Relaxed structures from a DFT study of Hf on Si's site near the interface of pseudomorphic Si0.75Ge0.25 on Si(001)

They can include metastable forms and reference structures, such as a clean host or a free molecule. Learned potentials proposed many of the starting structures, and made any amorphous part.

A periodic cell (Ge30HfSi209, charge +2), relaxed in r2SCAN:
240
Lattice="12.174 0 0 0 12.174 0 0 0 32.9198" pbc="T T T"
Si 7.907 0.595 0.687
Si 11.555 1.849 0.694
Si 3.03 3.028 0.713
Si 6.673 4.282 0.689
Ge 10.335 5.467 0.714
Si 1.822 6.68 0.71
Si 5.463 7.922 0.705
Ge 9.115 9.13 0.712
Ge 0.622 10.305 0.691
Si 4.26 11.562 0.715
Ge 0 0.018 2.085
Si 3.645 1.21 2.081
Ge 7.296 2.436 2.08
Si 10.953 3.624 2.107
Si 2.393 4.844 2.062
Si 6.093 6.102 2.052
Si 9.738 7.301 2.114
Si 1.217 8.474 2.106
Si 4.845 9.733 2.082
Si 8.461 10.971 2.083
Ge 4.235 5.491 3.433
Si 7.897 6.703 3.43
Si 1.847 0.604 3.466
Si 5.456 1.792 3.458
Si 9.145 3.018 3.476
Si 0.586 4.267 3.459
Si 11.563 7.884 3.47
Si 3.026 9.129 3.46
Si 6.656 10.348 3.453
Ge 10.292 11.559 3.491
Ge 8.512 4.869 4.844
Si 3.593 7.311 4.833
Si 7.273 8.509 4.778
Si 10.95 9.697 4.819
Si 2.448 10.964 4.816
Si 6.072 12.167 4.833
Si 9.699 1.227 4.892
Ge 1.186 2.426 4.867
Ge 4.85 3.619 4.868
Si 12.156 6.069 4.853
Si 7.866 0.621 6.224
Si 10.353 5.457 6.247
Si 1.801 6.674 6.216
Ge 5.459 7.875 6.193
Ge 9.104 9.072 6.191
Ge 0.596 10.352 6.204
Si 4.243 11.605 6.19
Si 11.508 1.814 6.267
Si 3.011 3.04 6.273
Si 6.688 4.244 6.251
Si 12.144 0.003 7.622
Si 3.635 1.212 7.604
Si 7.283 2.429 7.606
Si 10.923 3.643 7.633
Si 2.406 4.868 7.609
Si 6.055 6.044 7.61
Si 9.684 7.244 7.606
Si 1.184 8.491 7.568
Ge 4.861 9.774 7.585
Ge 8.507 10.947 7.619
Si 1.808 0.6 8.955
Si 5.461 1.836 8.959
Si 9.089 3.024 9.001
Si 0.585 4.258 8.981
Si 4.237 5.436 8.974
Si 7.862 6.639 8.979
Ge 11.513 7.921 8.974
Ge 2.981 9.144 8.979
Si 6.671 10.326 9.013
Si 10.35 11.555 9.012
Si 9.708 1.197 10.348
Si 1.224 2.423 10.305
Si 4.853 3.629 10.349
Si 12.147 6.08 10.336
Ge 6.101 0.017 10.365
Si 8.433 4.839 10.364
Ge 3.632 7.267 10.377
Ge 7.269 8.466 10.406
Si 10.922 9.747 10.406
Si 2.356 10.976 10.361
Ge 11.585 1.768 11.707
Si 3.021 3.004 11.687
Ge 10.278 5.525 11.713
Si 1.744 6.7 11.729
Ge 4.205 11.575 11.744
Si 7.942 0.608 11.772
Si 6.615 4.246 11.794
Si 9.1 9.143 11.786
Si 0.585 10.338 11.758
Si 5.417 7.822 11.852
Si 2.494 4.882 12.955
Si 3.617 1.243 13.128
Si 7.333 2.434 13.11
Ge 10.901 3.636 13.097
Si 9.631 7.314 13.147
Si 1.213 8.523 13.114
Si 5.968 6.004 13.232
Ge 4.864 9.721 13.178
Si 8.52 10.964 13.153
Si 0.003 12.134 13.154
Si 0.604 4.261 14.428
Si 1.832 0.596 14.493
Ge 5.507 1.767 14.507
Si 9.094 3.064 14.542
Ge 11.515 7.958 14.495
Si 2.982 9.171 14.543
Si 6.73 10.337 14.547
Si 10.353 11.554 14.509
Si 7.817 6.664 14.561
Hf 2.979 5.057 15.485
Ge 9.746 1.221 15.904
Ge 1.251 2.44 15.896
Si 5.085 3.651 15.883
Si 8.548 4.883 15.914
Ge 0.031 6.098 15.906
Si 3.769 7.457 15.902
Si 7.327 8.525 15.915
Si 10.948 9.781 15.925
Si 2.43 10.993 15.903
Si 6.12 12.125 15.928
Si 7.911 0.598 17.308
Si 11.575 1.852 17.318
Si 3.154 3.021 17.321
Si 6.782 4.263 17.345
Si 10.357 5.467 17.307
Si 1.883 6.786 17.337
Si 5.531 7.971 17.332
Si 9.145 9.139 17.285
Si 0.613 10.386 17.265
Si 4.278 11.553 17.264
Si 9.765 7.317 18.644
Si 0.022 0.017 18.657
Si 3.713 1.179 18.676
Si 7.354 2.425 18.683
Si 10.971 3.662 18.674
Si 2.49 4.89 18.657
Si 6.12 6.107 18.653
Si 1.226 8.6 18.681
Si 4.901 9.776 18.684
Si 8.538 10.956 18.662
Si 1.846 0.624 20.015
Si 5.52 1.84 20.035
Si 9.161 3.042 20.047
Si 0.634 4.274 20.005
Si 4.307 5.498 20.026
Si 7.942 6.71 20.017
Si 11.58 7.923 20.017
Si 3.077 9.152 20.029
Si 6.724 10.372 20.041
Si 10.366 11.577 20.015
Si 6.114 0.014 21.4
Si 9.768 1.217 21.395
Si 1.247 2.451 21.374
Si 4.891 3.663 21.386
Si 8.542 4.881 21.381
Si 0.031 6.101 21.372
Si 3.671 7.317 21.384
Si 7.327 8.531 21.383
Si 10.976 9.754 21.378
Si 2.457 10.973 21.386
Si 11.593 1.836 22.74
Si 3.064 3.056 22.742
Si 6.718 4.272 22.744
Si 10.373 5.486 22.733
Si 1.847 6.706 22.742
Si 5.5 7.922 22.74
Si 9.15 9.14 22.741
Si 0.626 10.36 22.739
Si 4.282 11.578 22.747
Si 7.938 0.621 22.755
Si 0.019 0.01 24.102
Si 3.665 1.228 24.103
Si 7.322 2.445 24.106
Si 10.974 3.661 24.098
Si 2.448 4.878 24.102
Si 6.101 6.095 24.101
Si 9.76 7.311 24.096
Si 1.232 8.532 24.099
Si 4.885 9.745 24.1
Si 8.538 10.963 24.106
Si 1.84 0.617 25.463
Si 5.492 1.833 25.459
Si 9.147 3.051 25.46
Si 0.622 4.269 25.46
Si 4.274 5.484 25.459
Si 7.931 6.7 25.456
Si 11.579 7.921 25.459
Si 3.057 9.138 25.458
Si 6.709 10.352 25.461
Si 10.363 11.575 25.462
Si 6.093 0.003 26.818
Si 9.748 1.224 26.822
Si 1.225 2.442 26.821
Si 4.877 3.655 26.817
Si 8.529 4.872 26.819
Si 0.008 6.093 26.82
Si 3.659 7.309 26.815
Si 7.316 8.523 26.816
Si 10.967 9.745 26.819
Si 2.445 10.962 26.818
Si 7.916 0.611 28.176
Si 11.573 1.833 28.181
Si 3.052 3.048 28.178
Si 6.7 4.261 28.177
Si 10.353 5.479 28.177
Si 1.834 6.701 28.176
Si 5.487 7.911 28.17
Si 9.138 9.135 28.177
Si 0.618 10.351 28.176
Si 4.266 11.569 28.179
Si 0.006 0.002 29.534
Si 3.653 1.221 29.539
Si 7.3 2.432 29.538
Si 10.957 3.655 29.544
Si 2.438 4.873 29.535
Si 6.08 6.084 29.533
Si 9.736 7.302 29.532
Si 1.223 8.524 29.536
Si 4.875 9.734 29.528
Si 8.522 10.96 29.537
Si 1.827 0.609 30.898
Si 5.473 1.826 30.905
Si 9.124 3.038 30.895
Si 0.615 4.263 30.896
Si 4.256 5.479 30.902
Si 7.903 6.695 30.887
Si 11.564 7.906 30.883
Si 3.054 9.124 30.893
Si 6.691 10.348 30.892
Si 10.351 11.572 30.889
Si 8.49 4.862 32.24
Si 0.013 6.093 32.249
Si 7.271 8.512 32.243
Si 10.948 9.733 32.223
Si 2.467 10.957 32.242
Si 9.736 1.215 32.261
Si 1.213 2.434 32.258
Si 4.85 3.65 32.266
Si 3.644 7.301 32.269
Si 6.08 12.168 32.26

A periodic cell (Ge30HfSi209, charge +2), relaxed in r2SCAN:
240
Lattice="12.174 0 0 0 12.174 0 0 0 32.9198" pbc="T T T"
Si 7.923 0.602 0.689
Si 11.57 1.857 0.692
Si 3.045 3.034 0.71
Si 6.688 4.29 0.692
Ge 10.352 5.481 0.715
Si 1.837 6.687 0.708
Si 5.478 7.928 0.708
Ge 9.129 9.138 0.715
Ge 0.636 10.312 0.69
Si 4.279 11.566 0.715
Ge 0.025 0.031 2.083
Si 3.672 1.219 2.076
Ge 7.323 2.449 2.082
Si 10.981 3.64 2.101
Si 2.42 4.855 2.059
Si 6.119 6.114 2.057
Si 9.764 7.317 2.12
Si 1.242 8.486 2.105
Si 4.871 9.742 2.088
Si 8.486 10.983 2.087
Ge 4.263 5.5 3.434
Si 7.928 6.716 3.438
Si 1.879 0.612 3.459
Si 5.485 1.802 3.456
Si 9.18 3.037 3.471
Si 0.618 4.279 3.453
Si 11.597 7.903 3.475
Si 3.054 9.139 3.462
Si 6.687 10.356 3.461
Ge 10.323 11.575 3.491
Si 6.106 0.01 4.832
Ge 8.553 4.885 4.85
Si 0.024 6.084 4.848
Si 3.63 7.324 4.835
Si 7.319 8.523 4.792
Si 10.995 9.724 4.827
Si 2.482 10.98 4.817
Si 9.746 1.255 4.884
Ge 1.234 2.44 4.855
Ge 4.888 3.632 4.868
Si 7.913 0.653 6.205
Si 10.41 5.469 6.246
Si 1.841 6.687 6.216
Ge 5.499 7.889 6.196
Ge 9.164 9.088 6.201
Ge 0.641 10.382 6.222
Si 4.278 11.621 6.189
Si 11.569 1.831 6.258
Si 3.052 3.054 6.272
Si 6.729 4.258 6.253
Si 0.031 0.048 7.647
Si 3.677 1.231 7.607
Si 7.329 2.446 7.606
Si 10.999 3.654 7.625
Si 2.455 4.884 7.61
Si 6.104 6.059 7.611
Si 9.759 7.253 7.614
Si 1.228 8.507 7.569
Ge 4.903 9.796 7.581
Ge 8.569 10.997 7.592
Si 1.869 0.653 9.001
Si 5.501 1.853 8.96
Si 9.171 3.023 8.968
Si 0.655 4.273 9.005
Si 4.287 5.452 8.974
Si 7.934 6.655 8.956
Ge 11.595 7.917 9.008
Ge 3.023 9.161 8.975
Si 6.736 10.383 8.964
Si 10.401 11.589 9.012
Si 8.545 4.838 10.306
Ge 7.344 8.534 10.32
Ge 6.137 0.034 10.363
Si 9.76 1.223 10.364
Si 1.296 2.484 10.387
Si 4.891 3.643 10.353
Si 0.084 6.077 10.397
Ge 3.671 7.284 10.372
Si 10.975 9.771 10.392
Si 2.394 10.992 10.363
Ge 11.625 1.81 11.748
Si 6.755 4.221 11.679
Ge 10.366 5.494 11.719
Si 5.522 7.925 11.72
Si 9.142 9.182 11.745
Ge 4.237 11.581 11.743
Si 7.971 0.628 11.775
Si 3.115 3.101 11.81
Si 1.887 6.677 11.837
Si 0.615 10.358 11.755
Si 6.054 6.038 12.952
Si 3.626 1.234 13.14
Si 7.352 2.455 13.114
Si 9.742 7.353 13.073
Si 1.232 8.54 13.108
Si 8.535 10.97 13.144
Ge 11.023 3.678 13.182
Si 2.593 4.92 13.229
Ge 4.874 9.71 13.163
Si 0.018 12.142 13.161
Si 7.946 6.704 14.45
Si 1.827 0.599 14.515
Ge 5.515 1.762 14.507
Si 9.129 3.068 14.527
Si 0.745 4.299 14.548
Ge 11.552 7.953 14.509
Si 2.989 9.168 14.535
Si 6.725 10.338 14.526
Si 10.353 11.559 14.509
Hf 5.544 5.909 15.474
Ge 9.714 1.215 15.91
Ge 1.211 2.421 15.927
Si 4.756 3.518 15.91
Si 8.49 4.87 15.889
Ge 12.156 6.077 15.928
Si 3.454 7.341 15.893
Si 7.285 8.504 15.884
Si 10.918 9.77 15.915
Si 2.395 10.973 15.904
Si 6.085 12.106 15.925
Si 7.873 0.571 17.293
Si 11.54 1.823 17.319
Si 6.677 4.194 17.311
Si 10.293 5.468 17.303
Si 5.413 7.963 17.298
Si 9.106 9.11 17.279
Si 0.575 10.356 17.278
Si 4.224 11.561 17.263
Si 3.026 3.002 17.366
Si 1.779 6.714 17.371
Si 6.043 6.08 18.64
Si 3.626 1.174 18.689
Si 7.288 2.376 18.683
Si 10.921 3.646 18.66
Si 2.411 4.861 18.672
Si 9.716 7.302 18.652
Si 1.164 8.55 18.681
Si 4.815 9.778 18.679
Si 8.492 10.932 18.654
Si 12.149 12.166 18.662
Si 1.793 0.585 20.036
Si 5.445 1.812 20.035
Si 9.11 3.035 20.028
Si 0.577 4.258 20.022
Si 4.23 5.47 20.026
Si 7.889 6.694 20.001
Si 11.528 7.915 20.034
Si 3.002 9.124 20.033
Si 6.674 10.338 20.022
Si 10.322 11.548 20.014
Si 9.715 1.2 21.38
Si 1.191 2.428 21.378
Si 4.851 3.648 21.387
Si 8.488 4.864 21.372
Si 12.15 6.085 21.381
Si 3.631 7.301 21.385
Si 7.271 8.51 21.378
Si 10.923 9.736 21.392
Si 2.41 10.949 21.4
Si 6.069 12.164 21.39
Si 7.896 0.597 22.745
Si 11.543 1.818 22.738
Si 3.019 3.041 22.737
Si 6.676 4.256 22.744
Si 10.322 5.474 22.733
Si 1.804 6.69 22.741
Si 5.455 7.907 22.745
Si 9.101 9.122 22.743
Si 0.582 10.336 22.75
Si 4.241 11.561 22.748
Si 3.635 1.219 24.1
Si 7.289 2.429 24.1
Si 10.934 3.648 24.094
Si 2.417 4.866 24.099
Si 6.07 6.083 24.104
Si 9.719 7.297 24.099
Si 1.199 8.514 24.105
Si 4.855 9.736 24.104
Si 8.502 10.949 24.107
Si 12.155 12.17 24.102
Si 1.81 0.609 25.458
Si 5.463 1.823 25.458
Si 9.115 3.037 25.459
Si 0.59 4.258 25.455
Si 4.245 5.474 25.459
Si 7.899 6.689 25.461
Si 11.548 7.906 25.461
Si 3.029 9.128 25.459
Si 6.679 10.343 25.465
Si 10.333 11.56 25.462
Si 6.074 -0.001 26.82
Si 9.729 1.215 26.822
Si 1.206 2.437 26.817
Si 4.859 3.65 26.817
Si 8.509 4.863 26.82
Si 12.161 6.083 26.82
Si 3.642 7.303 26.816
Si 7.297 8.518 26.82
Si 10.947 9.736 26.82
Si 2.426 10.958 26.816
Si 7.902 0.607 28.178
Si 11.559 1.827 28.18
Si 3.036 3.044 28.175
Si 6.684 4.256 28.179
Si 10.337 5.471 28.177
Si 1.819 6.696 28.174
Si 5.471 7.908 28.172
Si 9.123 9.13 28.179
Si 0.604 10.347 28.175
Si 4.251 11.566 28.18
Si 0.003 0.002 29.534
Si 3.649 1.223 29.539
Si 7.296 2.433 29.54
Si 10.953 3.653 29.544
Si 2.434 4.874 29.534
Si 6.077 6.085 29.535
Si 9.732 7.301 29.532
Si 1.219 8.525 29.534
Si 4.87 9.736 29.529
Si 8.519 10.96 29.538
Si 1.828 0.61 30.898
Si 5.474 1.828 30.906
Si 9.124 3.041 30.898
Si 0.615 4.265 30.895
Si 4.256 5.481 30.902
Si 7.903 6.697 30.889
Si 11.564 7.909 30.882
Si 3.054 9.126 30.893
Si 6.692 10.35 30.893
Si 10.352 11.574 30.89
Si 8.501 4.871 32.243
Si 0.024 6.1 32.248
Si 7.281 8.518 32.246
Si 10.958 9.738 32.224
Si 2.478 10.962 32.243
Si 6.091 0 32.261
Si 9.747 1.221 32.261
Si 1.224 2.44 32.256
Si 4.862 3.657 32.267
Si 3.656 7.307 32.269

A periodic cell (Ge30HfSi209, charge +1, net moment 1 μB), relaxed in r2SCAN:
240
Lattice="12.174 0 0 0 12.174 0 0 0 32.9198" pbc="T T T"
Si 7.918 0.593 0.686
Si 11.567 1.849 0.69
Si 3.042 3.027 0.709
Si 6.682 4.28 0.689
Ge 10.346 5.468 0.709
Si 1.833 6.679 0.704
Si 5.472 7.919 0.703
Ge 9.124 9.129 0.71
Ge 0.633 10.304 0.687
Si 4.274 11.559 0.711
Ge 0.016 0.02 2.082
Si 3.664 1.208 2.076
Ge 7.31 2.436 2.081
Si 10.97 3.629 2.101
Si 2.409 4.845 2.058
Si 6.105 6.102 2.053
Si 9.749 7.301 2.113
Si 1.232 8.474 2.101
Si 4.859 9.731 2.082
Si 8.476 10.971 2.084
Ge 4.254 5.483 3.436
Si 7.915 6.697 3.434
Si 1.874 0.592 3.458
Si 5.476 1.782 3.46
Si 9.168 3.017 3.47
Si 0.61 4.262 3.454
Si 11.585 7.877 3.464
Si 3.045 9.12 3.459
Si 6.676 10.339 3.455
Ge 10.316 11.552 3.489
Ge 8.533 4.864 4.847
Si 0.009 6.065 4.848
Si 3.614 7.305 4.836
Si 7.297 8.505 4.787
Si 10.977 9.689 4.817
Si 2.469 10.955 4.818
Si 6.093 12.158 4.837
Si 9.727 1.23 4.881
Ge 1.222 2.417 4.854
Ge 4.874 3.612 4.872
Si 7.901 0.619 6.213
Si 11.554 1.797 6.247
Si 10.389 5.446 6.238
Si 1.83 6.661 6.22
Ge 5.485 7.864 6.199
Ge 9.143 9.064 6.193
Ge 0.628 10.329 6.21
Si 4.267 11.585 6.197
Si 3.039 3.025 6.277
Si 6.715 4.231 6.258
Si 3.66 1.196 7.609
Si 7.313 2.414 7.612
Si 10.98 3.625 7.606
Si 2.434 4.855 7.615
Si 6.086 6.035 7.617
Si 9.728 7.234 7.604
Si 1.22 8.471 7.588
Ge 4.883 9.758 7.603
Ge 8.55 10.959 7.608
Si 12.169 12.16 7.614
Si 1.83 0.568 8.951
Si 5.485 1.817 8.97
Si 9.163 2.992 8.957
Si 0.622 4.236 8.987
Si 4.271 5.414 8.978
Si 7.917 6.627 8.96
Ge 11.559 7.893 8.995
Ge 3.019 9.104 9.02
Si 6.72 10.34 8.988
Si 10.389 11.549 9.022
Si 1.228 2.382 10.301
Si 8.535 4.807 10.295
Si 9.734 1.19 10.361
Si 4.873 3.614 10.36
Si 0.019 6.05 10.371
Ge 3.683 7.217 10.433
Ge 7.345 8.497 10.355
Si 10.97 9.738 10.413
Si 2.385 10.957 10.374
Ge 6.118 12.17 10.382
Ge 11.591 1.771 11.743
Si 3.034 2.93 11.668
Si 6.756 4.183 11.667
Ge 10.323 5.491 11.736
Si 7.952 0.609 11.785
Si 1.803 6.605 11.798
Si 5.565 7.821 11.797
Si 9.154 9.15 11.782
Si 0.631 10.309 11.78
Ge 4.228 11.528 11.774
Si 2.255 4.632 13.036
Si 7.29 2.426 13.122
Si 6.375 5.998 13.063
Si 9.757 7.348 13.144
Si 1.284 8.487 13.149
Si 3.613 1.204 13.15
Ge 10.892 3.624 13.174
Ge 4.907 9.661 13.205
Si 8.534 10.963 13.153
Si 0.011 12.112 13.167
Hf 4.043 6.117 14.064
Si 1.82 0.571 14.522
Ge 5.416 1.952 14.535
Si 9.04 3.07 14.539
Si 0.555 4.215 14.543
Ge 11.592 7.958 14.524
Si 10.35 11.562 14.523
Si 7.997 6.747 14.555
Si 3.048 9.08 14.612
Si 6.732 10.4 14.561
Si 4.753 3.996 15.72
Si 6.058 0.059 15.9
Ge 9.703 1.235 15.91
Ge 1.223 2.416 15.936
Si 8.498 4.901 15.921
Ge 0.008 6.079 15.937
Si 7.314 8.566 15.913
Si 10.948 9.786 15.931
Si 2.433 10.954 15.919
Si 3.632 7.403 16.215
Si 3.107 3.148 17.224
Si 6.606 4.332 17.202
Si 7.857 0.632 17.298
Si 11.542 1.844 17.318
Si 10.313 5.48 17.305
Si 9.13 9.159 17.29
Si 0.6 10.377 17.29
Si 4.257 11.602 17.274
Si 1.775 6.732 17.41
Si 5.542 8.012 17.371
Si 3.653 1.294 18.599
Si 7.254 2.508 18.597
Si 12.164 0.026 18.66
Si 10.938 3.673 18.668
Si 2.426 4.879 18.679
Si 6.088 6.12 18.657
Si 9.726 7.329 18.654
Si 1.168 8.581 18.705
Si 4.881 9.826 18.694
Si 8.502 10.989 18.653
Si 1.835 0.66 19.983
Si 5.469 1.867 19.993
Si 9.09 3.075 19.99
Si 0.594 4.281 20.025
Si 4.258 5.513 20.017
Si 7.907 6.723 20.021
Si 11.527 7.949 20.044
Si 3.039 9.17 20.018
Si 6.703 10.402 20.049
Si 10.333 11.591 20.013
Si 6.084 0.059 21.382
Si 9.714 1.253 21.359
Si 1.207 2.458 21.375
Si 4.862 3.684 21.37
Si 8.512 4.895 21.375
Si 12.161 6.115 21.38
Si 3.643 7.339 21.375
Si 7.293 8.552 21.382
Si 10.925 9.777 21.393
Si 2.43 11.008 21.361
Si 7.91 0.644 22.743
Si 11.549 1.849 22.723
Si 3.038 3.07 22.729
Si 6.689 4.284 22.734
Si 10.34 5.497 22.736
Si 1.819 6.723 22.732
Si 5.47 7.938 22.737
Si 0.602 10.383 22.723
Si 4.257 11.601 22.729
Si 9.112 9.157 22.752
Si 12.158 0.027 24.089
Si 3.643 1.247 24.093
Si 7.3 2.465 24.101
Si 10.95 3.673 24.094
Si 2.427 4.895 24.09
Si 6.079 6.11 24.093
Si 9.73 7.325 24.096
Si 1.208 8.554 24.086
Si 4.861 9.77 24.089
Si 8.505 10.987 24.103
Si 1.817 0.632 25.448
Si 11.562 7.933 25.449
Si 3.038 9.154 25.446
Si 5.473 1.845 25.453
Si 9.129 3.062 25.458
Si 0.606 4.279 25.451
Si 4.256 5.496 25.45
Si 7.908 6.71 25.455
Si 6.684 10.368 25.457
Si 10.341 11.584 25.456
Si 6.075 0.019 26.816
Si 9.733 1.235 26.818
Si 1.212 2.455 26.813
Si 4.863 3.669 26.811
Si 8.515 4.885 26.816
Si 12.168 6.106 26.81
Si 3.645 7.325 26.804
Si 7.299 8.538 26.81
Si 10.95 9.756 26.812
Si 2.426 10.979 26.807
Si 7.906 0.619 28.172
Si 11.565 1.84 28.175
Si 3.043 3.056 28.172
Si 6.69 4.268 28.173
Si 10.345 5.487 28.171
Si 1.826 6.71 28.167
Si 5.475 7.921 28.164
Si 9.127 9.142 28.171
Si 0.608 10.36 28.168
Si 4.252 11.579 28.173
Si 0.002 0.011 29.529
Si 3.648 1.231 29.536
Si 7.295 2.441 29.535
Si 10.953 3.664 29.539
Si 2.433 4.883 29.527
Si 6.075 6.094 29.528
Si 9.73 7.312 29.527
Si 1.217 8.535 29.528
Si 4.867 9.745 29.522
Si 8.517 10.968 29.532
Si 1.828 0.613 30.895
Si 5.474 1.829 30.902
Si 9.125 3.042 30.892
Si 0.617 4.268 30.891
Si 4.256 5.482 30.897
Si 7.903 6.698 30.883
Si 11.565 7.912 30.877
Si 3.053 9.128 30.887
Si 6.691 10.351 30.886
Si 10.351 11.576 30.885
Si 8.493 4.867 32.237
Si 0.017 6.099 32.244
Si 7.274 8.517 32.24
Si 10.952 9.738 32.22
Si 2.472 10.962 32.238
Si 9.742 1.22 32.258
Si 1.219 2.441 32.254
Si 4.856 3.655 32.262
Si 3.648 7.306 32.263
Si 6.086 12.172 32.257
